First-principles data

compound, case, functional, remark, result
"loss of one F atom from adsorbed RuOF4 to the Ru(0001) surface, leaving RuOF3* and F*, at an aluminum precoverage of 13.8 atoms per nm²", surface cell area 1.02 nm², RPBE//rev-vdW-DF2, further bonds break past the saddle, "apparent activation energy relative to the gas-phase reactant -6.10 eV; transition-state energy relative to that on the clean surface, both referenced to the gas phase -3.26 eV"
CH3CH2I(ads) → CH3CHI(ads) + H(ads) on Mo(110) at a C6H6 precoverage of 1.7 nm⁻², surface cell area 1.75 nm², RPBE//rev-vdW-DF2, "any barrier to entering the layer is left out; only an estimate, as no saddle converged; a reactant or product has no intact minimum; further bonds break past the saddle", apparent activation energy relative to the gas-phase reactant 0.44 eV